Computed values

attack of H2O2 on the Si-N bond of the silicon nitride model cluster Si(OH)3-N(SiH3)2 in aqueous solution, cleaving it with the O-O bond of H2O2 preserved, 3 extra explicit H2O, [etchant] = 1 M, associative pathway by ωB97M-V/SMD//B3LYP-D4 (remark: this method missed its lab check; in ωB97M-V/SMD it lies below a neighboring minimum, so is no barrier from that side) -> ΔG_TS1 referenced to the separate reactants (Si–O bond making and H transfer, T = 25 °C) 75.9 kJ/mol
Si–Ge bond cleavage in SiF3-Ge(GeH3)3 (a cluster model of SiGe) by HF in aqueous solution, 3 extra explicit H2O, [etchant] = 1 M, associative pathway by r²SCAN-D4/SMD//B3LYP-D4 (remark: this method missed its lab check; in ωB97M-V/SMD it lies below a neighboring minimum, so is no barrier from that side) -> ΔG_TS1 referenced to the separate reactants (Si–F bond making and H transfer, T = 25 °C) 28.5 kJ/mol
breaking of the Si-O bond in a cluster model of SiO2, SiF3-OSiH3, on reaction with F⁻ in the aqueous phase, 6 extra explicit H2O, [etchant] = 1 M, associative pathway by PBE0-D3(BJ)/SMD//B3LYP-D4 (remark: this method missed its lab check; no saddle was found, so a constrained structure stands in for it) -> ΔG‡(TS1) vs. separated reactants (Si–F formation, 25 °C) 21.8 kJ/mol
Si–Ge bond cleavage in SiH(GeH3)2-GeH3 (a cluster model of SiGe) by NH2O⁻ in aqueous solution, 3 extra explicit H2O, [etchant] = 1 M, associative pathway by ωB97M-V/C-PCM//B3LYP-D4 (remark: this method missed its lab check; no saddle was found, so a constrained structure stands in for it) -> ΔG‡(TS1) vs. separated reactants (Si–O formation, 25 °C) 33.2 kJ/mol, ΔG of TS2 vs. separated reactants (Si–Ge cleavage, 25 °C) 23.8 kJ/mol
Si(OH)3–OSi(OH)3 + H3O⁺(aq) (Si–O acid hydrolysis, SiO2 cluster model), 6 extra explicit H2O, [etchant] = 1 M, associative pathway by ωB97M-V/C-PCM//B3LYP-D4 (remark: this method missed its lab check; in ωB97M-V/SMD it lies below a neighboring minimum, so is no barrier from that side; probably too high, as the hydronium must stay beside the bond) -> ΔG‡(TS1) vs. separated reactants (Si–O formation, 25 °C) 60.8 kJ/mol
Si–Si bond scission by HF2⁻ in water for the silicon model cluster Si(SiH3)(OH)2–SiH3, cluster-continuum, 1 added explicit waters, etchant at 1 M, addition–elimination via an adduct by ωB97M-V/C-PCM//B3LYP-D4 (remark: this method missed its lab check; the vibrations don't confirm a saddle; with so few waters the separated reactants lie too high, so the etchant seems too reactive) -> ΔG‡(TS1) vs. separated reactants (Si–F formation, 25 °C) 41.2 kJ/mol
Si–Si bond cleavage in the silicon cluster model Si(SiH3)2F-SiH3 by OH⁻ in the presence of N(CH3)4⁺ in aqueous solution, 3 additional explicit water molecules, 1 M preassociated etchant, associative pathway by ωB97M-V/C-PCM//B3LYP-D4 (remark: this method missed its lab check; in ωB97M-V/SMD it lies below a neighboring minimum, so is no barrier from that side; a structure keeps a stray imaginary mode) -> ΔG_TS1 referenced to the separate reactants (Si–O bond making and H transfer, T = 25 °C) 13.1 kJ/mol
the aqueous cleavage of the Si-Si bond of SiF3-SiH3 (a cluster model of silicon) by F⁻ with NH4⁺, 3 further explicit waters, etchant at 1 mol/L, its parts already together, associative path by PBE0-D3(BJ)/SMD//B3LYP-D4 (remark: this method missed its lab check; no saddle was found, so a constrained structure stands in for it) -> ΔG‡(TS1) vs. separated reactants (Si–F formation, 25 °C) 31.3 kJ/mol
cleavage of the Si–Si bond in the Si cluster model SiF3-SiH(SiH3)2 by aqueous F⁻, 3 extra explicit H2O, [etchant] = 1 M, associative pathway by ωB97M-V/C-PCM//B3LYP-D4 (remark: this method missed its lab check; no saddle was found, so a constrained structure stands in for it) -> ΔG‡(TS1) vs. separated reactants (Si–F formation, 25 °C) 35.7 kJ/mol
Si–Si bond scission by HF2⁻ in water for the silicon model cluster Si(SiH3)F2–SiH3, cluster-continuum, 1 added explicit waters, etchant at 1 M, addition–elimination via an adduct by r²SCAN-D4/SMD//B3LYP-D4 (remark: this method missed its lab check; no saddle was found, so a constrained structure stands in for it; in ωB97M-V/SMD it lies below a neighboring minimum, so is no barrier from that side; with so few waters the separated reactants lie too high, so the etchant seems too reactive) -> ΔG_TS1 referenced to the separate reactants (Si–F bond making and H transfer, T = 25 °C) 25.7 kJ/mol
the aqueous cleavage of the Si-P bond of SiF3-PH2 (a cluster model of phosphorus-doped silicon) by OH⁻, 3 further explicit waters, etchant at 1 mol/L, associative path by LC-ωPBE-D3(BJ)/SMD//B3LYP-D4 (remark: this method missed its lab check; no saddle was found, so a constrained structure stands in for it) -> ΔG_TS1 referenced to the separate reactants (Si–O bond making and H transfer, T = 25 °C) 39.4 kJ/mol
the aqueous cleavage of the W-O bond of WO2(OH)-OWO2OH (a cluster model of WO3) by H3PO4, 4 further explicit waters, etchant at 1 mol/L, a path on which the metal first binds the new group by LC-ωPBE-D3(BJ)/SMD//B3LYP-D4 (remark: this method missed its lab check; the vibrations don't confirm a saddle; includes the metal's uptake of water; the metal may hold too few waters; forms with a further bridge, which can be much lower, were left out) -> ΔG‡(TS1) vs. separated reactants (W–O formation, 25 °C) -20.8 kJ/mol
aqueous Si-N bond scission in Si(NH2)2F-N(SiH3)2 (a cluster representing silicon nitride) by H3PO4 in the presence of H3O⁺, 3 additional explicit water molecules, 1 M preassociated etchant, associative pathway by ωB97M-V/C-PCM//B3LYP-D4 (remark: this method missed its lab check; no saddle was found, so a constrained structure stands in for it) -> ΔG‡(TS1) vs. separated reactants (Si–O formation, 25 °C) 6.6 kJ/mol, ΔG(isolated reactants → TS3) at 25 °C with the Si-O bond forming in TS3 -51.7 kJ/mol
the aqueous oxidation of the In-Sb bond of InCl2(H2O)-SbH2 (a cluster model of InSb) by Br2, 3 further explicit waters, etchant at 1 mol/L, multistep oxidation by LC-ωPBE-D3(BJ)/SMD//B3LYP-D4 (remark: this method missed its lab check; no saddle was found, so a constrained structure stands in for it; in ωB97M-V/SMD it lies below a neighboring minimum, so is no barrier from that side; includes the metal's uptake of water; the metal may hold too few waters) -> ΔG_rel of the first saddle point vs. separated reactants, new Sb-Br bond with Br-Br breaking, 25 °C 9.7 kJ/mol
oxidation of the Si-Si bond in the silicon cluster model SiH2(SiH3)-SiH3 by H2O2 in aqueous solution, reactants plus 4 explicit H2O, etchant conc. 1 M, multistep oxidative route by PBE0-D3(BJ)/SMD//B3LYP-D4 (remark: this method missed its lab check; in ωB97M-V/SMD it lies below a neighboring minimum, so is no barrier from that side) -> Gibbs free energy of the first transition state (Si-O bond formation and 2 H transfers) relative to the separated reactants at 25 °C 85.1 kJ/mol
reaction of H3PO4 with the hafnium silicate model compound Hf(OH)3-OSi(OH)3 to break the Hf–O bond under aqueous conditions, 3 additional explicit H₂O, etchant at 1 mol L⁻¹, path starting with binding of the new group at the metal center by LC-ωPBE-D3(BJ)/SMD//B3LYP-D4 (remark: this method missed its lab check; includes the metal's uptake of water; the metal may hold too few waters; forms with a further bridge, which can be much lower, were left out) -> ΔG‡(TS1) vs. separated reactants (Hf–O formation, 25 °C) -29.8 kJ/mol, Gibbs free energy of the product complex relative to the separated reactants at 25 °C -67.7 kJ/mol
the aqueous cleavage of the Si-H bond of SiH(SiH3)2-H (a cluster model of silicon) by HF, 4 further explicit waters, etchant at 1 mol/L, associative path by LC-ωPBE-D3(BJ)/SMD//B3LYP-D4 (remark: this method missed its lab check; no saddle was found, so a constrained structure stands in for it) -> ΔG‡(TS1) vs. separated reactants (Si–F formation, 25 °C) 80.5 kJ/mol
aqueous oxidation of the Ge-Ge bond of Ge(OGeH3)2(GeH3)-GeH3 (a cluster model of germanium under its native oxide) by HO2⁻, reactants plus 3 explicit H2O, etchant conc. 1 M, multistep oxidative route by ωB97M-V/SMD//B3LYP-D4 (remark: this method missed its lab check; the vibrations don't confirm a saddle) -> ΔG‡(TS1) vs. separated reactants (Ge–O formation, 25 °C) 30.1 kJ/mol
breaking of the Si-N bond in a cluster model of SiBN, SiF3-NHBH2, on reaction with F⁻ in the aqueous phase, 3 extra explicit H2O, [etchant] = 1 M, associative pathway by r²SCAN-D4/SMD//B3LYP-D4 (remark: this method missed its lab check; no saddle was found, so a constrained structure stands in for it) -> ΔG‡(TS1) vs. separated reactants (Si–F formation, 25 °C) 18.4 kJ/mol
Nb–O bond cleavage in NbO(OH)2-ONbO(OH)2 (a cluster model of Nb2O5) by HF together with H3O⁺ in aqueous solution, explicit solvation by 3 extra waters, 1 molar etchant in preassociated form, bond from metal to entering group formed first by ωB97M-V/C-PCM//B3LYP-D4 (remark: this method missed its lab check; includes the metal's uptake of water; the metal may hold too few waters; forms with a further bridge, which can be much lower, were left out) -> ΔG_TS1 referenced to the separate reactants (Nb–F bond making and H transfer, T = 25 °C) -54.0 kJ/mol, Gibbs free energy of the intermediate (bond intact, new non-water ligand on the metal) relative to the separated reactants at 25 °C -119.9 kJ/mol, ΔG of TS2 vs. separated reactants (Nb–O cleavage, 25 °C) -78.8 kJ/mol, Gibbs free energy of the product complex relative to the separated reactants at 25 °C -119.0 kJ/mol